Calculated properties

Formula	Case	Method	Remark	Result
reaction Rh(MeCp)(chd)* + O* → Rh(cyclo[CH2CHCHCHCHCH])(MeCp)* + OH* on Rh(100)	chd: 1,3-cyclohexadiene	harmonic transition-state theory on RPBE//rev-vdW-DF2	an adsorbed state has a lower form, perhaps behind a barrier; a lower minimum lies just before the saddle	200 °C forward rate constant per site at unit coverages, log10(k/s⁻¹) 12.8; 300 °C forward rate constant per site at unit coverages, log10(k/s⁻¹) 12.7; 400 °C forward rate constant per site at unit coverages, log10(k/s⁻¹) 12.7
reaction AlCl₃F* → AlCl₃* + F* on Al-terminated D023-ZrAl₃(110)	-	harmonic transition-state theory on optB88-vdW//rev-vdW-DF2	the same calculation in rev-vdW-DF2 missed its lab check on barriers	log10 of the forward rate coefficient in s⁻¹ at 200 °C 11.3; log10 of the forward rate coefficient in s⁻¹ at 300 °C 11.6; log10 of the forward rate coefficient in s⁻¹ at 400 °C 11.8; base-10 logarithm of the per-site reverse rate constant in s⁻¹ at 300 °C and unit coverages 9.4
the reaction SiCl2N(CH3)2* → N(CH3)2* + SiCl2* on Co/Si-terminated CoSi2(110)	-	harmonic transition-state theory on RPBE//rev-vdW-DF2	-	log10 of the forward rate coefficient in s⁻¹ at 200 °C 5.9; log10 of the forward rate coefficient in s⁻¹ at 300 °C 7.2; log10 of the forward rate coefficient in s⁻¹ at 400 °C 8.1; base-10 logarithm of the per-site reverse rate constant in s⁻¹ at 300 °C and unit coverages 6.0
cleavage of SiHCl<sub>3</sub>* into SiHCl<sub>2</sub>* and Cl* on the (100) face of Co/Si-terminated CoSi predosed with 0.6 iPr-dad per square nanometre	1.56 nm² cell, iPr-dad: 1,4-diisopropyl-1,4-diazabutadiene	harmonic transition-state theory on r2SCAN+rVV10//rev-vdW-DF2	the same calculation in rev-vdW-DF2 missed its lab check on clean surfaces' barriers; the energy of spin polarization is rev-vdW-DF2's; the slab's lower magnetic state isn't used	log10 of the forward rate coefficient in s⁻¹ at 200 °C 7.6; log10 of the forward rate coefficient in s⁻¹ at 300 °C 8.5; log10 of the forward rate coefficient in s⁻¹ at 400 °C 9.2; base-10 logarithm of the per-site reverse rate constant in s⁻¹ at 300 °C and unit coverages 4.2; log10 of the reactive sticking coefficient at 300 °C, neglecting site blocking by the layer 0.0
HCOOH* → HCOO* + H* on Mo(110), 1.1 C6H5CH3 per nm² precoverage	periodic surface cell of 1.75 square nanometres	harmonic transition-state theory on r2SCAN+rVV10//rev-vdW-DF2	the same calculation in rev-vdW-DF2 missed its lab check on clean surfaces' barriers	log10 of the forward rate coefficient in s⁻¹ at 200 °C 8.8; log10 of the forward rate coefficient in s⁻¹ at 300 °C 9.6; log10 of the forward rate coefficient in s⁻¹ at 400 °C 10.1; base-10 logarithm of the per-site reverse rate constant in s⁻¹ at 300 °C and unit coverages -2.9
decomposition of AlI<sub>3</sub>* to AlI<sub>2</sub>* + I* on Al/Sc-terminated Al<sub>3</sub>Sc(111) preloaded with 3.0 (Cp)/nm²	periodic surface cell of 2.03 square nanometres	harmonic transition-state theory on rev-vdW-DF2	this method missed its lab check on clean surfaces' barriers; an adsorbed state may be short-lived; may include a further rebuilding of the surface; may be too fast, as any rise to the separated fragments isn't counted	log10 of the forward rate coefficient in s⁻¹ at 200 °C 7.3; log10 of the forward rate coefficient in s⁻¹ at 300 °C 8.3; log10 of the forward rate coefficient in s⁻¹ at 400 °C 8.9
reaction NiH(tmeda)Cl* → Ni(tmeda)Cl* + H* on Al-terminated Ni2Al3(10-11)	tmeda: tetramethylethylenediamine	harmonic transition-state theory on optB88-vdW//rev-vdW-DF2	the same calculation in rev-vdW-DF2 missed its lab check on barriers	log10 of the forward rate coefficient in s⁻¹ at 200 °C 8.6; log10 of the forward rate coefficient in s⁻¹ at 300 °C 9.5; log10 of the forward rate coefficient in s⁻¹ at 400 °C 10.1; base-10 logarithm of the per-site reverse rate constant in s⁻¹ at 300 °C and unit coverages 8.2
reaction Ru(C2H5)(Cp)* → Ru(C2H5)* + (Cp)* on Ru(10-11)	-	harmonic transition-state theory on r2SCAN+rVV10//rev-vdW-DF2	the same calculation in rev-vdW-DF2 missed its lab check on barriers; an adsorbate's ring lies on the surface, and has nearly left its metal; the barrier may be too low, as DFT didn't follow the whole path	log10 of the forward rate coefficient in s⁻¹ at 200 °C 11.2; log10 of the forward rate coefficient in s⁻¹ at 300 °C 11.4; log10 of the forward rate coefficient in s⁻¹ at 400 °C 11.6
splitting of chemisorbed CH<sub>3</sub>CC into adsorbed CH<sub>2</sub>CC and a hydrogen adatom on Si-terminated Mo<sub>5</sub>Si<sub>3</sub>(110)	-	harmonic transition-state theory on RPBE//rev-vdW-DF2	the barrier may be too low, as DFT didn't follow the whole path	log10 of the forward rate coefficient in s⁻¹ at 200 °C -3.9; log10 of the forward rate coefficient in s⁻¹ at 300 °C -1.2; log10 of the forward rate coefficient in s⁻¹ at 400 °C 0.8; base-10 logarithm of the per-site reverse rate constant in s⁻¹ at 300 °C and unit coverages 3.8
the reaction CH3F* → CH3* + F* on Ni/Si-terminated NiSi(010) (axes b < a < c)	-	harmonic transition-state theory on rev-vdW-DF2	this method missed its lab check on barriers; a structure isn't fully relaxed	log10 of the forward rate coefficient in s⁻¹ at 200 °C 7.5; log10 of the forward rate coefficient in s⁻¹ at 300 °C 8.4; log10 of the forward rate coefficient in s⁻¹ at 400 °C 9.0; base-10 logarithm of the per-site reverse rate constant in s⁻¹ at 300 °C and unit coverages -13.8; common logarithm of the reaction probability per molecule striking the surface from the gas at 300 °C -4.2
reaction Hf(N(CH3)2)4(NH3)* → Hf(N(CH3)2)4(NH2)* + H* on Hf/N-terminated HfN(100)	-	harmonic transition-state theory on RPBE//rev-vdW-DF2	further bonds break past the saddle	log10 of the forward rate coefficient in s⁻¹ at 200 °C -2.5; log10 of the forward rate coefficient in s⁻¹ at 300 °C 0.2; log10 of the forward rate coefficient in s⁻¹ at 400 °C 2.1; base-10 logarithm of the per-site reverse rate constant in s⁻¹ at 300 °C and unit coverages -18.1
reaction Si2H6* + Cl* → SiH3SiH2* + HCl* on Si-terminated IrSi(011) (axes b < a < c) precovered with 8.9 Cl per nm²	periodic surface cell of 1.57 square nanometres	harmonic transition-state theory on rev-vdW-DF2	this method missed its lab check on clean surfaces' barriers	200 °C forward rate constant per site at unit coverages, log10(k/s⁻¹) -2.4; 300 °C forward rate constant per site at unit coverages, log10(k/s⁻¹) 0.0; 400 °C forward rate constant per site at unit coverages, log10(k/s⁻¹) 1.7; base-10 logarithm of the per-site reverse rate constant in s⁻¹ at 300 °C and unit coverages -6.7
the reaction CF3C(O)2CHC(CF3)O* → hfac* + O* on Ir(100)	hfac: hexafluoroacetylacetonate	harmonic transition-state theory on r2SCAN+rVV10//rev-vdW-DF2	the same calculation in rev-vdW-DF2 missed its lab check on barriers	log10 of the forward rate coefficient in s⁻¹ at 200 °C 8.9; log10 of the forward rate coefficient in s⁻¹ at 300 °C 9.5; log10 of the forward rate coefficient in s⁻¹ at 400 °C 9.9; base-10 logarithm of the per-site reverse rate constant in s⁻¹ at 300 °C and unit coverages 3.4
reaction Si(CH3)2(N(C(CH3)(NCH(CH3)2))(CH(CH3)2))* → Si(CH3)(N(C(CH3)(NCH(CH3)2))(CH(CH3)2))* + CH3* on Co(0001)	-	harmonic transition-state theory on rev-vdW-DF2	this method missed its lab check on barriers	log10 of the forward rate coefficient in s⁻¹ at 200 °C 4.7; log10 of the forward rate coefficient in s⁻¹ at 300 °C 5.9; log10 of the forward rate coefficient in s⁻¹ at 400 °C 6.8; base-10 logarithm of the per-site reverse rate constant in s⁻¹ at 300 °C and unit coverages 2.7
Al(CH<sub>3</sub>CH(CH<sub>2</sub>)CH<sub>3</sub>)2* + CuCl* → Al(CH<sub>3</sub>CH(CH<sub>2</sub>)CH<sub>3</sub>)2Cl* + Cu* on the Al/Cu-terminated (101) surface of θ-CuAl<sub>2</sub>	-	harmonic transition-state theory on r2SCAN+rVV10//rev-vdW-DF2	the same calculation in rev-vdW-DF2 missed its lab check on barriers; the saddle is only one stage's, and another may be higher; DFT didn't follow the whole path	200 °C forward rate constant per site at unit coverages, log10(k/s⁻¹) 10.9; 300 °C forward rate constant per site at unit coverages, log10(k/s⁻¹) 11.1; 400 °C forward rate constant per site at unit coverages, log10(k/s⁻¹) 11.1; base-10 logarithm of the per-site reverse rate constant in s⁻¹ at 300 °C and unit coverages 10.0
splitting of surface-bound MoOBr into surface-bound MoO and one bromine adatom on the molybdenum/silicon-terminated (110) face of tetragonal MoSi<sub>2</sub>	-	harmonic transition-state theory on r2SCAN+rVV10//rev-vdW-DF2	the same calculation in rev-vdW-DF2 missed its lab check on barriers	log10 of the forward rate coefficient in s⁻¹ at 200 °C -7.4; log10 of the forward rate coefficient in s⁻¹ at 300 °C -3.9; log10 of the forward rate coefficient in s⁻¹ at 400 °C -1.5; base-10 logarithm of the per-site reverse rate constant in s⁻¹ at 300 °C and unit coverages 7.7
AlH(CH<sub>3</sub>)<sub>2</sub>Cl* fragmentation step giving AlH(CH<sub>3</sub>)Cl* + CH<sub>3</sub>* on a RuAl(110) slab with an Al/Ru mixed termination	-	harmonic transition-state theory on rev-vdW-DF2	this method missed its lab check on barriers; only an estimate, as no saddle converged; further bonds break past the saddle	log10 of the forward rate coefficient in s⁻¹ at 200 °C 12.3; log10 of the forward rate coefficient in s⁻¹ at 300 °C 12.3; log10 of the forward rate coefficient in s⁻¹ at 400 °C 12.4; base-10 logarithm of the per-site reverse rate constant in s⁻¹ at 300 °C and unit coverages 5.2
ZrF<sub>4</sub>* ⟶ ZrF<sub>3</sub>* + F* on the Si-terminated ZrSi<sub>2</sub>(021) surface (c < a < b)	-	harmonic transition-state theory on RPBE//rev-vdW-DF2	an earlier saddle may be higher; only an estimate, as no saddle converged; the reactant is unbound in this method, so this means little	log10 of the forward rate coefficient in s⁻¹ at 200 °C 13.0; log10 of the forward rate coefficient in s⁻¹ at 300 °C 13.1; log10 of the forward rate coefficient in s⁻¹ at 400 °C 13.1
dissociation of Ta(CH<sub>3</sub>O)<sub>2</sub>(NH<sub>2</sub>)* into Ta(CH<sub>3</sub>O)<sub>2</sub>(NH)* and H* on N-terminated ε-TaN(10-11)	-	harmonic transition-state theory on RPBE//rev-vdW-DF2	the barrier may be too low, as DFT didn't follow the whole path	log10 of the forward rate coefficient in s⁻¹ at 200 °C 8.2; log10 of the forward rate coefficient in s⁻¹ at 300 °C 9.2; log10 of the forward rate coefficient in s⁻¹ at 400 °C 9.9; base-10 logarithm of the per-site reverse rate constant in s⁻¹ at 300 °C and unit coverages -4.5
the reaction TiF4* + Si* → TiF3* + SiF* on Si/Ti-terminated C54-TiSi2(131) (axes a < b < c)	-	harmonic transition-state theory on rev-vdW-DF2	this method missed its lab check on barriers	200 °C forward rate constant per site at unit coverages, log10(k/s⁻¹) 2.8; 300 °C forward rate constant per site at unit coverages, log10(k/s⁻¹) 4.6; 400 °C forward rate constant per site at unit coverages, log10(k/s⁻¹) 5.8; base-10 logarithm of the per-site reverse rate constant in s⁻¹ at 300 °C and unit coverages 4.7
reaction Ni(iPr-amd)2* → Ni(iPr-amd)* + iPr-amd* on Al/Ni-terminated NiAl(110) precovered with 12.2 Al per nm²	1.64 nm² cell, iPr-amd: N,N'-diisopropylacetamidinate	harmonic transition-state theory on optB88-vdW//rev-vdW-DF2	the same calculation in rev-vdW-DF2 missed its lab check on clean surfaces' barriers; the surface itself rearranges; the saddle has no imaginary mode on a rigid slab; may be too fast, as any rise to the separated fragments isn't counted	log10 of the forward rate coefficient in s⁻¹ at 200 °C 10.3; log10 of the forward rate coefficient in s⁻¹ at 300 °C 10.6; log10 of the forward rate coefficient in s⁻¹ at 400 °C 10.9
surface step SiClN(C(CH<sub>3</sub>)(NCH<sub>3</sub>))(CH<sub>3</sub>)* → SiN(C(CH<sub>3</sub>)(NCH<sub>3</sub>))(CH<sub>3</sub>)* + Cl* on the Sc/Si-terminated ScSi(010) surface (axes c < a < b)	-	harmonic transition-state theory on RPBE//rev-vdW-DF2	no saddle was found on the path	log10 of the forward rate coefficient in s⁻¹ at 200 °C 12.9; log10 of the forward rate coefficient in s⁻¹ at 300 °C 13.0; log10 of the forward rate coefficient in s⁻¹ at 400 °C 13.1; base-10 logarithm of the per-site reverse rate constant in s⁻¹ at 300 °C and unit coverages 0.8
SiBrCH₃* → SiCH₃* + Br* on Si-terminated HfSi(210) (b < c < a)	-	harmonic transition-state theory on optB88-vdW//rev-vdW-DF2	the same calculation in rev-vdW-DF2 missed its lab check on barriers; only an estimate, as no saddle converged	log10 of the forward rate coefficient in s⁻¹ at 200 °C 12.1; log10 of the forward rate coefficient in s⁻¹ at 300 °C 12.2; log10 of the forward rate coefficient in s⁻¹ at 400 °C 12.3; base-10 logarithm of the per-site reverse rate constant in s⁻¹ at 300 °C and unit coverages 12.7
reaction Al(CH3CH(CH2)CH3)3Cl* + Cu* → Al(CH3CH(CH2)CH3)2Cl* + Cu(CH3CH(CH2)CH3)* on Al/Cu-terminated η2-CuAl(001) (axes b < c < a)	-	harmonic transition-state theory on optB88-vdW//rev-vdW-DF2	the same calculation in rev-vdW-DF2 missed its lab check on barriers; only an estimate, as no saddle converged	200 °C forward rate constant per site at unit coverages, log10(k/s⁻¹) 5.7; 300 °C forward rate constant per site at unit coverages, log10(k/s⁻¹) 7.0; 400 °C forward rate constant per site at unit coverages, log10(k/s⁻¹) 8.0; base-10 logarithm of the per-site reverse rate constant in s⁻¹ at 300 °C and unit coverages -0.3